crystal	space group	system	functional	remark	result	lab value
ZrCuSi2	P4/nmm	-	GGA-PBE	-	density of electronic states g(E) within roughly 0.2 eV on either side of the Fermi level 0.397 states/eV per atom	-
Ti4TaC2N3	R3m	-	GGA-PBEsol	-	density of electronic states g(E) within roughly 0.2 eV on either side of the Fermi level 0.370 states/eV per atom	-
Ir2Au2Ga3Al3	Pm	-0.8% uniaxial strain along [001]	GGA-PBE	-	density of electronic states g(E) within roughly 0.2 eV on either side of the Fermi level 0.208 states/eV per atom	-
TaNbP2	R-3m	-	optB86b-vdW	-	density of electronic states g(E) within roughly 0.2 eV on either side of the Fermi level 0.748 states/eV per atom	-
Ni3Bi4	C2/m	+3% biaxial strain in the (001) plane	GGA-PBE	-	density of electronic states g(E) within roughly 0.2 eV on either side of the Fermi level 0.535 states/eV per atom; energy relative to the unstrained structure 10.64 meV atom⁻¹; mean in-plane stress (negative in compression) 2.535 GPa	-
delta2-MoN	-	-	r²SCAN	-	density of electronic states g(E) within roughly 0.2 eV on either side of the Fermi level 0.453 states/eV per atom; Fermi velocity averaged over the Fermi surface 7.165 10⁵ m/s	-
TiMoVN3	Imm2	-	r²SCAN	-	density of electronic states g(E) within roughly 0.2 eV on either side of the Fermi level 0.609 states/eV per atom	-
Zr2CIn MAX phase	P6_3/mmc	-	r²SCAN	-	density of electronic states g(E) within roughly 0.2 eV on either side of the Fermi level 0.259 states/eV per atom; G_Hill 89.81 GPa; modulus of elasticity (Hill average) 217.9 GPa; elastic stiffness constant C11 264.4 GPa; elastic stiffness constant C12 65.85 GPa; elastic stiffness constant C13 61.79 GPa	-
Pt3Fe	Pm-3m	on the lattice of Ni3Fe	revPBE	-	density of electronic states g(E) within roughly 0.2 eV on either side of the Fermi level 1.040 states/eV per atom; spin polarisation near the Fermi level -42.57 %; highest spin moment of any atom 2.569 Bohr magnetons	unstrained Pt3Fe (Cu3Au type, Pm-3m): ordered moment 3.3 μB (for Fe, 0 K, saturation moment)
La2AgInSb4	P-4m2	at 6 GPa	revPBE	-	density of electronic states g(E) within roughly 0.2 eV on either side of the Fermi level 0.467 states/eV per atom	-
rock-salt ScN	Fm-3m	-	GGA-PBEsol	-	density of electronic states g(E) within roughly 0.2 eV on either side of the Fermi level 0.031 states/eV per atom; G_Hill 166.4 GPa; modulus of elasticity (Hill average) 396.4 GPa; elastic stiffness constant C11 429.5 GPa; elastic stiffness constant C12 106.4 GPa; elastic stiffness constant C44 169.7 GPa	-
Cu2MnSn	Ama2	-	GGA-PBEsol	not the ground state	density of electronic states g(E) within roughly 0.2 eV on either side of the Fermi level 0.688 states/eV per atom; spin polarisation near the Fermi level -28.26 %; highest spin moment of any atom 2.618 Bohr magnetons	Cu2MnSn (Heusler, Fm-3m): ordered moment 4.1 μB (for Mn)
In5N2Sb3	R3m	-	GGA-PBEsol	-	density of electronic states g(E) within roughly 0.2 eV on either side of the Fermi level 0.220 states/eV per atom	-
Ti2CN	R-3m	-	optB86b-vdW	-	density of electronic states g(E) within roughly 0.2 eV on either side of the Fermi level 0.328 states/eV per atom; Fermi velocity averaged over the Fermi surface 6.034 10⁵ m/s	-
Pb2CrReO6	Fm-3m	-	r²SCAN	-	density of electronic states g(E) within roughly 0.2 eV on either side of the Fermi level 0.632 states/eV per atom; spin polarisation near the Fermi level 39.01 %; highest spin moment of any atom 2.557 Bohr magnetons	-
Mg2Zn	P-6m2	-	PW91	-	density of electronic states g(E) within roughly 0.2 eV on either side of the Fermi level 0.371 states/eV per atom	-